Computed values

crystal, symmetry, case, functional, remark, result
alpha-Al2O3, R-3c, "C on O's site next to F on O's site, charge 0, spin 1/2, about C1 symmetry, nucleus: F with 2 Al at 1.84 to 1.90 Å, part of the defect, 2.71 Å from the atom with the most spin", HSE06 hybrid DFT, in a test radical the isotropic part was over 25% off the all-electron value, ¹⁹F isotropic hyperfine interaction A_iso -6.80 MHz; anisotropic ¹⁹F hyperfine constant b (A∥ = a + 2b) 4.69 MHz
4H-SiC, P63mc, "vanadium-for-silicon substitution neighboring a fluorine-for-carbon substitution, 4H polytype, charge -1, spin 3/2, on the hexagonal site of Si and the quasi-cubic site of C, about Cs symmetry, nucleus: F with 1 Si at 1.62 Å and 1 V at 1.97 Å, part of the defect, 1.97 Å from the atom with the most spin", PBEsol on HSE06 geometries, in a test radical the isotropic part was over 25% off the all-electron value, ¹⁹F isotropic hyperfine interaction A_iso 2.69 MHz; anisotropic ¹⁹F hyperfine constant b (A∥ = a + 2b) 22.5 MHz
HfZrO4, Pc, "strontium-for-hafnium substitution neighboring a fluorine-for-oxygen substitution (Sr(Hf)–F(O)), polar orthorhombic phase, Hf and Zr in alternate (001) planes, charge 0, spin 1/2, on the O site with 2 Hf and 1 Zr at a mean 2.11 Å, about C1 symmetry, nucleus: F with 1 Zr at 2.15 Å, 1 Hf at 2.17 Å, 1 Sr at 2.25 Å and 1 O at 2.35 Å, part of the defect, 5.23 Å from the atom with the most spin", r2SCAN on HSE06 geometries, this charge is never the stable one; the defect's images may have set the spin's place; in a test radical the isotropic part was over 25% off the all-electron value, ¹⁹F isotropic hyperfine interaction A_iso -0.31 MHz; anisotropic ¹⁹F hyperfine constant b (A∥ = a + 2b) 2.29 MHz
HfO2, Pca21, "fluorine-for-oxygen substitution neighboring a carbon-for-oxygen substitution (F(O)–C(O)), charge 0, spin 1/2, on the O site with 3 Hf at a mean 2.10 Å and the O site with 4 Hf at a mean 2.18 Å, about C1 symmetry, nucleus: F with 3 Hf at 2.19 to 2.29 Å and 1 O at 2.44 Å, part of the defect, 2.79 Å from the atom with the most spin", PBEsol on HSE06 geometries, this charge is never the stable one; the electron may be partly the host's own; in a test radical the isotropic part was over 25% off the all-electron value, ¹⁹F isotropic hyperfine interaction A_iso -6.16 MHz; anisotropic ¹⁹F hyperfine constant b (A∥ = a + 2b) 2.73 MHz
monoclinic ZrO2, P21/c, "F on O's site next to Mg on Zr's site, charge 0, spin 1/2, on the O site with 3 Zr at a mean 2.09 Å, about C1 symmetry, nucleus: F with 1 Mg at 2.06 Å and 2 Zr at 2.16 to 2.26 Å, part of the defect, 2.74 Å from the atom with the most spin", HSE06 hybrid DFT, this charge is never the stable one; in a test radical the isotropic part was over 25% off the all-electron value, ¹⁹F isotropic hyperfine interaction A_iso 4.12 MHz; anisotropic ¹⁹F hyperfine constant b (A∥ = a + 2b) 6.57 MHz
rutile TiO2, P42/mnm, "F on O's site next to F on O's site, charge +1, spin 1/2, about C1 symmetry, nucleus: F with 3 Ti at 2.12 to 2.14 Å, part of the defect, 6.78 Å from the atom with the most spin", r2SCAN on HSE06 geometries, this charge is never the stable one; in a test radical the isotropic part was over 25% off the all-electron value, ¹⁹F isotropic hyperfine interaction A_iso -0.05 MHz; anisotropic ¹⁹F hyperfine constant b (A∥ = a + 2b) 0.16 MHz
cubic Y2O3, Ia-3, "F on O's site next to N on O's site, charge -1, spin 1/2, about C1 symmetry, nucleus: F with 4 Y at 2.30 to 2.46 Å, part of the defect, 2.32 Å from the atom with the most spin", DD-PBE0 on HSE06 geometries, this charge is never the stable one, ¹⁹F isotropic hyperfine interaction A_iso 226 MHz; anisotropic ¹⁹F hyperfine constant b (A∥ = a + 2b) 29.7 MHz; N↑ − N↓ in the atom's Voronoi cell 0.097 electrons